With r²SCAN, we obtain for ScCoIr2Ga4 [R-3m] a computed Eg (with SOC) of 0.00 eV.
With r2SCAN+rVV10, we obtain for Ba2Ca2Sb2F [I4/mmm] a computed Eg (with SOC) of 0.00 eV.
Calculations on InTa4S8 [P63/mmc] with HSE yield a computed Eg (with SOC) of 0.00 eV.
Calculations on Y4GaC2Bi [P-6m2] with r²SCAN yield a computed Eg (with SOC) of 0.00 eV.
With HSE, we obtain for KPb(CO3)2 [C2/c] a computed Eg (with SOC) of 0.00 eV.
With r²SCAN, we obtain for Ag2SbAsSe4 [Imma] a computed Eg (with SOC) of 0.00 eV.
Calculations on ordered Hf0.2Ti0.8Mn [P4/mmm] with r²SCAN yield a computed Eg (with SOC) of 0.00 eV.
With r²SCAN, we obtain for TiTa3Fe8 [R3m] a computed Eg (with SOC) of 0.00 eV.
Calculations on Ba2Rh5Sn4 [Fmmm] with r²SCAN yield a computed Eg (with SOC) of 0.00 eV.
Calculations on Ca3IrIn3Sn2 [P-62m] with r²SCAN yield a computed Eg (with SOC) of 0.00 eV.
With r2SCAN+rVV10, we obtain for BaCaAu2Sb2 [P-3m1] a computed Eg (with SOC) of 0.00 eV.
Calculations on CoRuIr3 [C2/m] with r²SCAN yield a computed Eg (with SOC) of 0.00 eV.
Calculations on MgSn2Bi [P21/m] with HSE yield a computed Eg (with SOC) of 0.00 eV.
Calculations on Y3Pt8In [R3m] with r²SCAN yield a computed Eg (with SOC) of 0.00 eV.
Calculations on Y4GeTe3 [I4/mmm] with HSE yield a computed Eg (with SOC) of 0.00 eV.
Calculations on Li2CdPb [F-43m] with HSE yield a computed Eg (with SOC) of 0.00 eV.
With r²SCAN, we obtain for Rh2BiSb [P-6m2] a computed Eg (with SOC) of 0.00 eV.
With HSE, we obtain for HfTi2Pd4As4 [Pm] a computed Eg (with SOC) of 0.00 eV.
With r²SCAN, we obtain for CaTa2Ir2 [I4/mmm] a computed Eg (with SOC) of 0.00 eV.
Calculations on Pd5AuGa6 [Cmmm] with r²SCAN yield a computed Eg (with SOC) of 0.00 eV.
With r²SCAN, we obtain for HfMn4Ga [F-43m] a computed Eg (with SOC) of 0.00 eV.
With r2SCAN+rVV10, we obtain for Rb3PaU2Te6 [C2/m] a computed Eg (with SOC) of 0.00 eV.
Calculations on Nb4ZnSnC2 [P-6m2] with r²SCAN yield a computed Eg (with SOC) of 0.00 eV.
Calculations on PtAlSn [F-43m] with r²SCAN yield a computed Eg (with SOC) of 0.00 eV.